Rh3LiNa2S6 [R-3, rhombohedral] / HSE06 hybrid DFT / elastic Debye temperature 385.3 K
Sc6Te3SeS2 [C2/m, monoclinic] / DFT (PBEsol) / elastic Debye temperature 356.0 K